First-principles data

According to r²SCAN and r²SCAN+rVV10, Sn$_{2}$P$_{2}$Se$_{6}$ (space group #7) has an electronic dielectric constant of 9.35, an ionic dielectric constant of 19.2, an optical index n of 3.06, a birefringence Δn of 0.130, a below-bandgap Fresnel reflectance of 0.257 and an electronic polarisability of 46.0 Å³ per formula unit. At the r²SCAN+U and HSE06 level, MnSiON (space group #29) shows a ν of the strongest IR band of 970 cm^-1, an integrated intensity of the strongest infrared absorption band of 875 km/mol, an infrared intensity sum of 3886 km/mol and a highest longitudinal-optic (LO) polar mode frequency of 1068 cm^-1.